{"compound": "gaseous BEtCl", "system": "name: chloro(ethyl)boron", "method": "binary-encounter-Bethe (BEB) theory on G0W0 levels//ωB97X-D3(BJ)", "remark": "not checked against measurements", "Maxwellian electron-impact ionization rate coefficient at Te = 2 eV [m³/s]": 3.3e-16, "Maxwellian electron-impact ionization rate coefficient at Te = 3 eV [m³/s]": 2.4e-15, "Maxwellian electron-impact ionization rate coefficient at Te = 5 eV [m³/s]": 1.5e-14, "Maxwellian electron-impact ionization rate coefficient at Te = 10 eV [m³/s]": 8e-14}
{"compound": "gaseous In(SiMe3)Cl2", "system": "name: dichloro(trimethylsilyl)indium", "method": "binary-encounter-Bethe (BEB) theory on G0W0 levels//ωB97X-D3(BJ)", "remark": "not checked against measurements", "Maxwellian electron-impact ionization rate coefficient at Te = 2 eV [m³/s]": 5.8e-16, "Maxwellian electron-impact ionization rate coefficient at Te = 3 eV [m³/s]": 5e-15, "Maxwellian electron-impact ionization rate coefficient at Te = 5 eV [m³/s]": 3.3e-14, "Maxwellian electron-impact ionization rate coefficient at Te = 10 eV [m³/s]": 1.7e-13}
{"compound": "gaseous RhCp", "system": "name: (cyclopentadienyl)rhodium", "method": "binary-encounter-Bethe (BEB) theory on G0W0 levels//ωB97X-D3(BJ)", "remark": "not checked against measurements", "Maxwellian electron-impact ionization rate coefficient at Te = 2 eV [m³/s]": 1.9e-15, "Maxwellian electron-impact ionization rate coefficient at Te = 3 eV [m³/s]": 9.8e-15, "Maxwellian electron-impact ionization rate coefficient at Te = 5 eV [m³/s]": 4.4e-14, "Maxwellian electron-impact ionization rate coefficient at Te = 10 eV [m³/s]": 1.8e-13}
{"compound": "gaseous Ru(EtCp)Me", "system": "name: (ethylcyclopentadienyl)(methyl)ruthenium", "method": "binary-encounter-Bethe (BEB) theory on G0W0 levels//ωB97X-D3(BJ)", "remark": "not checked against measurements", "Maxwellian electron-impact ionization rate coefficient at Te = 2 eV [m³/s]": 2e-15, "Maxwellian electron-impact ionization rate coefficient at Te = 3 eV [m³/s]": 1.1e-14, "Maxwellian electron-impact ionization rate coefficient at Te = 5 eV [m³/s]": 5.5e-14, "Maxwellian electron-impact ionization rate coefficient at Te = 10 eV [m³/s]": 2.4e-13}
{"compound": "gaseous Mo(MeCp)(CO)", "system": "name: carbonyl(methylcyclopentadienyl)molybdenum", "method": "binary-encounter-Bethe (BEB) theory on G0W0 levels//ωB97X-D3(BJ)", "remark": "not checked against measurements; a ground state's spin is unsure", "Maxwellian electron-impact ionization rate coefficient at Te = 2 eV [m³/s]": 2.6e-15, "Maxwellian electron-impact ionization rate coefficient at Te = 3 eV [m³/s]": 1.2e-14, "Maxwellian electron-impact ionization rate coefficient at Te = 5 eV [m³/s]": 5.4e-14, "Maxwellian electron-impact ionization rate coefficient at Te = 10 eV [m³/s]": 2.2e-13}
{"compound": "gaseous BHMe", "system": "name: hydrido(methyl)boron", "method": "binary-encounter-Bethe (BEB) theory on G0W0 levels//ωB97X-D3(BJ)", "remark": "not checked against measurements", "Maxwellian electron-impact ionization rate coefficient at Te = 2 eV [m³/s]": 2.7e-16, "Maxwellian electron-impact ionization rate coefficient at Te = 3 eV [m³/s]": 1.7e-15, "Maxwellian electron-impact ionization rate coefficient at Te = 5 eV [m³/s]": 9.2e-15, "Maxwellian electron-impact ionization rate coefficient at Te = 10 eV [m³/s]": 4.4e-14}
{"compound": "gaseous GeMe2(iPr)", "system": "name: isopropyldimethylgermanium", "method": "binary-encounter-Bethe (BEB) theory on G0W0 levels//ωB97X-D3(BJ)", "remark": "not checked against measurements", "Maxwellian electron-impact ionization rate coefficient at Te = 2 eV [m³/s]": 8.2e-16, "Maxwellian electron-impact ionization rate coefficient at Te = 3 eV [m³/s]": 5.3e-15, "Maxwellian electron-impact ionization rate coefficient at Te = 5 eV [m³/s]": 3e-14, "Maxwellian electron-impact ionization rate coefficient at Te = 10 eV [m³/s]": 1.5e-13}
{"compound": "gaseous GeH3(NiPr2)", "system": "name: (diisopropylamino)germane", "method": "binary-encounter-Bethe (BEB) theory on G0W0 levels//ωB97X-D3(BJ)", "remark": "not checked against measurements", "Maxwellian electron-impact ionization rate coefficient at Te = 2 eV [m³/s]": 6.4e-16, "Maxwellian electron-impact ionization rate coefficient at Te = 3 eV [m³/s]": 5e-15, "Maxwellian electron-impact ionization rate coefficient at Te = 5 eV [m³/s]": 3.3e-14, "Maxwellian electron-impact ionization rate coefficient at Te = 10 eV [m³/s]": 1.7e-13}
{"compound": "gaseous PH(NEt2)2", "system": "name: bis(diethylamino)phosphine", "method": "binary-encounter-Bethe (BEB) theory on G0W0 levels//ωB97X-D3(BJ)", "remark": "not checked against measurements", "Maxwellian electron-impact ionization rate coefficient at Te = 2 eV [m³/s]": 1.1e-15, "Maxwellian electron-impact ionization rate coefficient at Te = 3 eV [m³/s]": 7.5e-15, "Maxwellian electron-impact ionization rate coefficient at Te = 5 eV [m³/s]": 4.6e-14, "Maxwellian electron-impact ionization rate coefficient at Te = 10 eV [m³/s]": 2.3e-13}
{"compound": "gaseous GaH(OH)", "system": "name: hydrido(hydroxo)gallium", "method": "binary-encounter-Bethe (BEB) theory on G0W0 levels//ωB97X-D3(BJ)", "remark": "not checked against measurements", "Maxwellian electron-impact ionization rate coefficient at Te = 2 eV [m³/s]": 2.5e-16, "Maxwellian electron-impact ionization rate coefficient at Te = 3 eV [m³/s]": 1.6e-15, "Maxwellian electron-impact ionization rate coefficient at Te = 5 eV [m³/s]": 9e-15, "Maxwellian electron-impact ionization rate coefficient at Te = 10 eV [m³/s]": 4.2e-14}
{"compound": "gaseous La(NH2)(NEtMe)2", "system": "name: amidobis(ethylmethylamido)lanthanum", "method": "binary-encounter-Bethe (BEB) theory on Hartree-Fock orbitals with an ωB97M-V threshold", "remark": "not checked against measurements", "Maxwellian electron-impact ionization rate coefficient at Te = 2 eV [m³/s]": 1.4e-15, "Maxwellian electron-impact ionization rate coefficient at Te = 3 eV [m³/s]": 8.2e-15, "Maxwellian electron-impact ionization rate coefficient at Te = 5 eV [m³/s]": 4.4e-14, "Maxwellian electron-impact ionization rate coefficient at Te = 10 eV [m³/s]": 2.1e-13}
{"compound": "gaseous CoCl2(tmeda)", "system": "name: dichloro(tetramethylethylenediamine)cobalt", "method": "binary-encounter-Bethe (BEB) theory on G0W0 levels//ωB97X-D3(BJ)", "remark": "not checked against measurements", "Maxwellian electron-impact ionization rate coefficient at Te = 2 eV [m³/s]": 8.2e-16, "Maxwellian electron-impact ionization rate coefficient at Te = 3 eV [m³/s]": 6.4e-15, "Maxwellian electron-impact ionization rate coefficient at Te = 5 eV [m³/s]": 4.1e-14, "Maxwellian electron-impact ionization rate coefficient at Te = 10 eV [m³/s]": 2.1e-13}